Simulation summary

According to r²SCAN, NaMnAsPO7 (P1, triclinic) has a formation energy from the elements of -1.99 eV atom⁻¹.
According to r²SCAN, Cu2HfO4 (I41/a) has a formation energy from the elements of -2.02 eV atom⁻¹.
At the r²SCAN level, InNbO3 (indium niobium oxide) (P1, triclinic) (spin-restricted) shows a formation energy from the elements of -2.30 eV atom⁻¹.
At the r²SCAN level, Zr2FeH3 (P63/mmc) shows a formation energy from the elements of 0.30 eV atom⁻¹.